r2SCAN meta-GGA predicts that FeAl2Se3S (P1, #1) has an energy separation to the next valence band of the same spin of 0.86 eV.